DFT results

[revPBE] AlNbO4(010) surface (Pbcn), 16.9-Å-thick slab: ionization energy = 6.49 eV
[MACE-MPA-0 (machine-learned potential)] rock-salt ZrC, O atom occupying a C lattice site (OC), 1 out of 16: energy of substitution = -4.04 eV
[r2SCAN+D3(BJ)] Sn2GeSSe5 (Cm): CBM effective mass = 0.36 m_0
[MACE-MPA-0 (machine-learned potential)] Hf2ZrNb2S10 (P1), neutral Hf antisite on the Nb site (HfNb) (site 1 of 2), 30-atom host supercell, chemical potentials taken from the elemental phases (remark: doubtful: it includes the strain energy of another functional's geometry): E_form = -1.65 eV
[LDA] SnF2(001) surface (P41212), 10.6-Å-thick slab: electron affinity (EA) = 2.54 eV
[EAM (force field)] CoAg (P63/mmc): cell volume per atom = 14.3 Å^3/atom
[PW91] Al2In2P2AsSb (Pmm2) (remark: doubtful: it includes the strain energy of another functional's geometry): In4P2AsSb–Al4P2AsSb mixing energy (Pmm2 endmembers as reference) = 16.17 meV atom⁻¹
[PBE] WMoP3As (Cm), Se atom occupying an As lattice site (SeAs), with 25% selenium: N(E) within ~0.4 eV of EF = 0.397 states/eV per atom
[PBE] β-GaAlO3 (C2/m), (100) surface, 17.9 Å film: surface energy = 0.43 J m⁻²
[PBE] ZrTiSi4(010) surface (Amm2), 3.6-Å-thick slab: surface energy = 1.93 J m⁻²
[r²SCAN] MgCd2SeTe2 (Cm), (010) surface, 4.5 Å film: ionization energy = 5.98 eV
[HSE06@PBE] InGaAlN3(001) surface (P21), 4.9-Å-thick slab: calculated direct band gap = 2.425 eV
[revPBE] elpasolite Rb2NaScF6: enthalpy of formation = -3.21 eV per atom
[PBEsol] Ta2CN (Imm2): cell parameter a = 2.977 Å, b = 11.42 Å, cell length c = 5.144 Å, calculated density = 14.73 g/cm^3, ⟨dNN⟩ = 2.227 Å, shortest interatomic contact = 2.224 Å
[WC] TiGeSi(001) surface (C2/c), 10.8-Å-thick slab: workfunction = 4.00 eV
[PBEsol] TaVP2 (Imm2): lowest ω_opt(Γ) (< 0 if imaginary) = 179.5 cm-1
[PBE] TaMoN2 (P-3m1), (10-10) surface, 7.5 Å film: ⟨dNN⟩ = 2.136 Å, z_max − z_min of the slab's atomic positions = 6.281 Å, shortest interatomic contact = 2.092 Å
[PBEsol] 1T-TiSe2, free-standing 2D crystal, N = 2 layers: N(E) within ~0.2 eV of EF = 0.290 states/eV per atom
[PBE+D3] GeP (C2/m), sheet, 1 layer: CBM effective mass = 0.26 m_0
[PBE] TiMoC2(10-10) surface (R-3m), 3.5-Å-thick slab: surface energy = 2.62 J m⁻²
[HSE06@PBE] In2GaP3 (Imm2), (100) surface, 6.1 Å film: electron affinity (EA) = 4.47 eV
[PBE+D3(BJ)] B4P3N (P63mc) (remark: doubtful: it includes the strain energy of another functional's geometry): enthalpy of formation = -0.39 eV per atom
[PBE] WSeTe, Nb atom occupying a W lattice site (NbW) in a sheet, with 8.33% niobium (remark: doubtful: the k-mesh, or the interpolation on it, may be too coarse): workfunction = 4.67 eV
[PBEsol] AuCuIn8(010) surface (C222), 11.9-Å-thick slab: ⟨dNN⟩ = 2.728 Å, z_max − z_min of the slab's atomic positions = 8.964 Å, shortest interatomic contact = 2.702 Å